Simulation summary

Compound & Method & Reaction energy of the hop [eV] & Migration energy [eV] \\
\hline
selenium diffusion along the Si³⁺–O–Si⁴⁺ bridge (no. 12, bond angle 140°) in SiO$_2$/Si(001) interface model A & HSE06 (CP2K, on a learned potential's structure) & 0.017 & 1.36 \\
Al hopping along Si⁰-Si²⁺-O at a Si(001)/SiO2 interface, model B (entry 27: Si-Si 2.36 Å, Si-O-Si 143°) & PET-MAD (a learned potential) & -1.12 & 0.0280 \\
H hopping along Si¹⁺-O-Si⁴⁺ at a Si(110)/SiO2 interface, model D (across 16: Si-O-Si 140°) & HSE06 (CP2K, on a learned potential's structure) & 0.129 & 1.13 \\
palladium atom migrating along Si(III)-Si(III)-O at the interface of (001)-oriented silicon with SiO$_2$ (model B, entry no. 1, Si-Si distance of 2.26 Å and Si-O-Si angle of 123 degrees) at a strain of +1.4 percent & r2SCAN (VASP, on a learned potential's structure, mesh: 2, spin orbit: False) & 1.78 & 1.78 \\
Ge diffusion along Si⁴⁺–N_O–Si⁴⁺ in a-SiO$_2$ (model G, crossing 21, ∠Si–O–Si = 130°) & HSE06 (VASP, on relaxed structures) & -2.04 & 0.214 \\
Be hopping along O-Ge(for Si⁴⁺)-O at a Si(110)/SiO2 interface, model B (around 8: Si-O-Si 129° and 139°) at +4.0% strain & PET-MAD (a learned potential) & -0.137 & 0.591 \\
As migration along the Si⁰–Si²⁺–O path at a rough Si(001)/SiO$_2$ interface (entry 27, Si–Si bond length 2.45 Å, Si–O–Si bond angle 142°) & r2SCAN (CP2K, on a learned potential's structure) & 0.909 & 2.06 \\
Ge migration along the Si⁰–Si²⁺–O path at the Si(001)/SiO$_2$ interface under +0.6% strain (model A, entry 3, Si–Si distance 2.40 Å, Si–O–Si angle 126°) & PET-MAD (a learned potential) & 0.0186 & 0.797 \\
Si⁰–Si²⁺–O migration pathway for lithium at the interface between (001) silicon and SiO$_2$ (strain +8.0%, charge state +1, model A, entry 20: Si–Si = 2.36 Å, Si–O–Si = 139°) & HSE06 (VASP, on a learned potential's structure) & -0.736 & 0.0735 \\
(001) Si/SiO$_2$ interface (model B) with gallium diffusing along Si³⁺-Si³⁺-O (entry #1, Si-Si = 2.26 Å, Si-O-Si = 123°) & HSE06 (VASP, on relaxed structures) & 1.36 & 1.37 \\
C migrating at the Si(001)–SiO$_2$ boundary (model A, entry #66, path Si⁰→Si²⁺→NH, NH on the O site, r(Si–Si) = 2.33 Å, θ(Si–O–Si) = 161°) & PET-MAD (a learned potential) & 1.58 & 1.73 \\
Ga hopping along O-Sc(for Si⁴⁺)-O at a Si(110)/SiO2 interface, model C (around 7: Si-O-Si 132° and 155°) & PET-MAD (a learned potential) & 0.951 & 0.953 \\
O hopping along Si⁰-Si²⁺-O at a Si(001)/SiO2 interface, model B (entry 46: Si-Si 2.34 Å, Si-O-Si 150°) & PET-MAD (a learned potential) & 5.46 & 5.86 \\
Si hopping along Si⁴⁺-O-Si⁴⁺ in amorphous SiO2, model B (across 48: Si-O-Si 164°) at +8.0% strain & PET-MAD (a learned potential) & 0.011 & 0.269 \\
Ge migration along the O–Sn–O path (Sn replacing Si⁴⁺) at the Si(110)/SiO$_2$ interface under +4.0% strain (model A, around site 1, Si–O–Si angles of 125° and 138°) & PET-MAD (a learned potential) & -0.107 & 1.12 \\
Tl migration along O-Si⁴⁺-O at the Si(001)/SiO$_2$ interface under -2.0% strain (model A, around site 10, Si-O-Si angles 134° and 118°) & PET-MAD (a learned potential) & 3.77 & 3.77 \\
Si(110)/SiO$_2$ interfacial C hop (model D, path CH$_2$–Si⁴⁺–CH$_2$ around site 29, CH$_2$ in place of O, θ(Si–O–Si) = 158°, 144°) & HSE06 hybrid DFT & -0.220 & 3.60 \\
H hopping along O-Sc(for Si⁴⁺)-O in amorphous SiO2, model A (around 12: Si-O-Si 123° and 154°) at +5.0% strain & PET-MAD (a learned potential) & 0.623 & 0.794 \\
O hopping along NH(for O)-Si⁴⁺-CH2(for O) in amorphous SiO2, model A (around 116: Si-O-Si 154° and 141°) & HSE06 hybrid DFT & -1.86 & 2.96 \\
B hopping along Ge(for Si⁰)-Si³⁺-O at a Si(110)/SiO2 interface, model E (entry 1: Si-Si 2.34 Å, Si-O-Si 115°) at -3.0% strain with charge +1 & HSE06 (CP2K, on a learned potential's structure) & -0.424 & 1.11 \\
F hopping along O-Si⁴⁺-O in amorphous SiO2, model E (around 31: Si-O-Si 120° and 120°) with charge -1 & HSE06 (VASP, on relaxed structures) & -0.307 & 1.85 \\
Na jump via O-Si⁴⁺-O (Si(001)/SiO$_2$ interface, model B, around site 15, ∠Si-O-Si 143°/135°, ε = -1.5%, q = +1) & r2SCAN (CP2K, on a learned potential's structure) & -1.07 & 0.0384 \\
Sb migration along the Si⁰–Si²⁺–O path at the Si(001)/SiO$_2$ interface under -6.0% strain (model A, entry 34, Si–Si distance 2.38 Å, Si–O–Si angle 142°) & PET-MAD (a learned potential) & -0.250 & 0.142 \\
P hopping along Si³⁺-O-Si³⁺ at a Si(001)/SiO2 interface, model B (across 6: Si-O-Si 137°) & HSE06 (CP2K, on a learned potential's structure) & 0.0266 & 0.211 \\
O–Si⁴⁺–S_O jump of N around site 1 (∠Si–O–Si = 117° and 117°) in model A of the Si(111)/SiO$_2$ interface & PET-MAD (a learned potential) & -2.20 & 0.938 \\
N hopping along O-Si⁴⁺-NH(for O) in amorphous SiO2, model C (around 33: Si-O-Si 126° and 155°) & PET-MAD (a learned potential) & -1.80 & 1.49 \\
Al hopping along O-Si⁴⁺-NH(for O) in amorphous SiO2, model A (around 79: Si-O-Si 137° and 138°) at -4.0% strain & r2SCAN (VASP, on a learned potential's structure) & 1.37 & 1.37 \\
C moving from one O to the next past their shared Si⁴⁺ in model A of non-crystalline SiO$_2$ (around site 79, with Si-O-Si angles of 137° and 138°) & HSE06 (CP2K, on relaxed structures) & 0.00689 & 2.53 \\
Te hopping along Si²⁺-O-Si³⁺ at a Si(110)/SiO2 interface, model C (across 28: Si-O-Si 144°) at -0.1% strain & PET-MAD (a learned potential) & 0.585 & 0.997 \\
S hopping along Ge(for Si⁰)-Si²⁺-NH(for O) at a Si(111)/SiO2 interface, model C (entry 45: Si-Si 2.42 Å, Si-O-Si 139°) & PET-MAD (a learned potential) & 1.74 & 2.91 \\
S hopping along Si²⁺-O-Si³⁺ at a Si(001)/SiO2 interface, model B (across 19: Si-O-Si 148°) at +6.0% strain & PET-MAD (a learned potential) & 0.406 & 1.02 \\
N hopping along Si²⁺-B(for O)-Si⁴⁺ at a Si(001)/SiO2 interface, model B (across 32: Si-O-Si 168°) at +7.0% strain & PET-MAD (a learned potential) & -0.306 & 2.55 \\